Simulation summary

Task: estimate the optB88-vdW//rev-vdW-DF2 result for the reaction Rh(cod)(Cp)* + O* → Rh(cyclo[CH2CH2CHCHCH2CHCHCH])(Cp)* + OH* on Rh(111) (cod: 1,5-cyclooctadiene) (remark: the same calculation in rev-vdW-DF2 missed its lab check; DFT didn't follow the whole path).
Answer: Ea relative to separately adsorbed reactants 1.36 eV

Task: estimate the rev-vdW-DF2 result for the surface reaction between Al(CH₃)₃* and MoOCl₃* giving Al(CH₃)₃Cl* and MoOCl₂* on molybdenum (110) (remark: this method missed its lab check; only an estimate, as no saddle converged).
Answer: Ea relative to separately adsorbed reactants 1.03 eV

Q: What does r2SCAN+rVV10//rev-vdW-DF2 give for the surface reaction AlCl₃* + CuI* ⟶ AlCl₃I* + Cu* on the Al-terminated (001) slab of θ-phase CuAl₂ (remark: the same calculation in rev-vdW-DF2 missed its lab check)?
A: The Ea relative to separately adsorbed reactants is 0.68 eV.

Task: estimate the r2SCAN+rVV10//rev-vdW-DF2 result for the reaction CCHCH₂CC* + O* → CCHCHCC* + OH* on the Ru(0001) surface (remark: the same calculation in rev-vdW-DF2 missed its lab check).
Answer: Ea relative to separately adsorbed reactants 1.75 eV

Task: estimate the optB88-vdW//rev-vdW-DF2 result for the formation of Ni(TMEDA)Cl* and Al(CH₃)₃Cl* from Ni(TMEDA)Cl₂* and Al(CH₃)₃* over Al/Ni-terminated NiAl(110) (tmeda: tetramethylethylenediamine) (remark: the same calculation in rev-vdW-DF2 missed its lab check; close to its periodic image, so may depend on the cell's size; the path may rise further; only an estimate, as no saddle converged; further bonds break past the saddle).
Answer: Ea relative to separately adsorbed reactants 0.27 eV

Task: estimate the r2SCAN+rVV10//rev-vdW-DF2 result for the reaction CHCHCH₂O* + O* → CCHCH₂O* + OH* on the Co(0001) surface (remark: the same calculation in rev-vdW-DF2 missed its lab check).
Answer: Ea relative to separately adsorbed reactants 0.93 eV

Task: estimate the RPBE//rev-vdW-DF2 result for the surface reaction Rh(CH₃CH(CH₂)CH₃)(CO)₂(ads) + H(ads) → Rh(CO)₂(ads) + CH₃CH(CH₃)CH₃(ads) on Al/Rh-terminated RhAl(110).
Answer: Ea relative to separately adsorbed reactants 0.47 eV

Task: estimate the rev-vdW-DF2 result for the elementary reaction Ta(NH₂)I* + H* → Ta(NH₂)* + HI* on ε-TaN(10-11) with N termination (remark: this method missed its lab check; only an estimate, as no saddle converged; the top lies below the separated reactants or products).
Answer: Ea relative to separately adsorbed reactants 2.38 eV

Q: What does RPBE//rev-vdW-DF2 give for the conversion of Al(N(CH₃)₂)2* and ScBr₃* into Al(N(CH₃)₂)2Br* and ScBr₂* on aluminum/scandium-terminated Al₃Sc(111) (remark: the top lies below the separated reactants or products)?
A: The Ea relative to separately adsorbed reactants is 0.92 eV.

Q: What does RPBE//rev-vdW-DF2 give for the elementary step N₂H₄* + Cl* → NH₂NH* + HCl* on N/Ti-terminated TiN(100) (remark: freeing the products takes more than this barrier; only an estimate, as no saddle converged; a reactant or product has no intact minimum)?
A: The Ea relative to separately adsorbed reactants is 1.51 eV.

Q: What does RPBE//rev-vdW-DF2 give for the reaction Ti(CH3)* + H* → Ti* + CH4* on Al-terminated γ-TiAl(110) (remark: may include the slab's own magnetism; the saddle is only one stage's, and another may be higher; DFT didn't follow the whole path)?
A: The Ea relative to separately adsorbed reactants is 0.72 eV.

Q: What does RPBE//rev-vdW-DF2 give for the reaction Mo((CH3)3CN)2(N(CH3)2)2* + H* → Mo((CH3)3CN)2(N(CH3)2)* + HN(CH3)2* on Si-terminated Mo3Si(110) (remark: a lower path, on which other bonds change too, may exist)?
A: The Ea relative to separately adsorbed reactants is 1.01 eV.

Q: What does rev-vdW-DF2 give for the O*-assisted transformation of Ir(acac)3* into Ir(CH₃C(O)CC(CH₃)O)(acac)2* and OH* on Ir(111) (acac: acetylacetonate) (remark: this method missed its lab check; the barrier may be far too high, as the path may not begin at the reactant's lowest pose)?
A: The Ea relative to separately adsorbed reactants is 1.43 eV.

Task: estimate the r2SCAN+rVV10//rev-vdW-DF2 result for the reaction Me-amd* + HI* → HMe-amd* + I* on Ni(111) (HMe-amd: N,N'-dimethylacetamidine, Me-amd: N,N'-dimethylacetamidinate) (remark: the same calculation in rev-vdW-DF2 missed its lab check).
Answer: Ea relative to separately adsorbed reactants 0.22 eV

Q: What does r2SCAN+rVV10//rev-vdW-DF2 give for acac* + O* → CH₃C(O)CHC(CH₂)O* + OH* on the Cu(111) surface (acac: acetylacetonate) (remark: the same calculation in rev-vdW-DF2 missed its lab check; a lower minimum lies just before the saddle)?
A: The Ea relative to separately adsorbed reactants is 0.42 eV.

Q: What does r2SCAN+rVV10//rev-vdW-DF2 give for the reaction N₂H₄* + O* → NH₂NH* + OH* on the W(110) surface (remark: the same calculation in rev-vdW-DF2 missed its lab check; the barrier may be too low, as DFT didn't follow the whole path)?
A: The Ea relative to separately adsorbed reactants is 0.66 eV.

Task: estimate the rev-vdW-DF2 result for the reaction TaCl5* + SiI3* → TaCl4* + SiClI3* on Si-terminated TaSi2(10-12) (remark: this method missed its lab check; further bonds break past the saddle; the top lies below the separated reactants or products).
Answer: Ea relative to separately adsorbed reactants 0.98 eV

Task: estimate the r2SCAN+rVV10//rev-vdW-DF2 result for the reaction SiH4* + Br* → SiH3* + HBr* on Si-terminated tetragonal MoSi2(112) (remark: the same calculation in rev-vdW-DF2 missed its lab check).
Answer: Ea relative to separately adsorbed reactants 1.40 eV

Task: estimate the rev-vdW-DF2 result for the reaction of surface-bound MoNF with one hydrogen adatom that leaves MoN and HF adsorbed on the Mo/N-terminated (001) face of beta-phase Mo₂N (remark: this method missed its lab check; the saddle is only one stage's, and another may be higher; DFT didn't follow the whole path).
Answer: Ea relative to separately adsorbed reactants 2.18 eV

Task: estimate the r2SCAN+rVV10//rev-vdW-DF2 result for the surface reaction H₂O_ads + I_ads → HI_ads + OH_ads on Al-terminated Al₃Ti(110) (remark: the same calculation in rev-vdW-DF2 missed its lab check; a lower minimum lies just before the saddle).
Answer: Ea relative to separately adsorbed reactants 0.73 eV

Task: estimate the RPBE//rev-vdW-DF2 result for the reaction SiH4* + Br* → SiH3* + HBr* on Si-terminated ZrSi2(021) (axes c < a < b) (remark: a lower path, on which other bonds change too, may exist).
Answer: Ea relative to separately adsorbed reactants 1.70 eV

Q: What does rev-vdW-DF2 give for the surface reaction of acac ligands with adsorbed NH₃ to adsorbed Hacac and NH₂ on Pt(111) (Hacac: acetylacetone (enol), acac: acetylacetonate) (remark: this method missed its lab check; the barrier may be too low, as DFT didn't follow the whole path)?
A: The Ea relative to separately adsorbed reactants is 1.00 eV.

Q: What does RPBE//rev-vdW-DF2 give for NH₃_ads + F_ads → NH₂_ads + HF_ads over PtSi(011) with Si termination (cell axes b < a < c) (remark: the saddle is mainly another motion than the bond's breaking; the top lies below the separated reactants or products)?
A: The Ea relative to separately adsorbed reactants is 1.39 eV.

Q: What does r2SCAN+rVV10//rev-vdW-DF2 give for the reaction Ta(CH3)3Cl2* + Al* → Ta(CH3)3Cl* + AlCl* on Al-terminated Al3Ta(110) (remark: the same calculation in rev-vdW-DF2 missed its lab check; an adsorbed state has a lower form, perhaps behind a barrier; the path may rise further; only an estimate, as no saddle converged)?
A: The Ea relative to separately adsorbed reactants is 0.18 eV.

Task: estimate the rev-vdW-DF2 result for the reaction TiCl4* + SiH3* → TiCl3* + SiH3Cl* on Si-terminated C49-TiSi2(021) (axes a < c < b) (remark: this method missed its lab check; a lower minimum lies just before the saddle; DFT didn't follow the whole path).
Answer: Ea relative to separately adsorbed reactants 0.73 eV

Q: What does r2SCAN+rVV10//rev-vdW-DF2 give for Ir(CH₂CHCH₂)(CO)₃_ads + H_ads → Ir(CO)₃_ads + CH₃CHCH₂_ads over IrSi(011) with Si termination (cell axes b < a < c) (remark: the same calculation in rev-vdW-DF2 missed its lab check; a much lower path may exist; DFT didn't follow the whole path)?
A: The Ea relative to separately adsorbed reactants is 1.98 eV.

Q: What does rev-vdW-DF2 give for the elementary step NH₃* + Cl* → NH₂* + HCl* on Ni/Si-terminated NiSi(111) (remark: this method missed its lab check)?
A: The Ea relative to separately adsorbed reactants is 1.44 eV.